{"compound": "single Ti adatom at a triangular-microfacet step edge (B step) on the (0001) face of Co", "method": "RPBE", "distance to the nearest Co atom (at the step's foot) [Å]": 2.35, "Bader charge (at the step's foot) [e]": 1.04, "magnitude of its Hirshfeld spin moment (at the step's foot) [μB]": 1.14}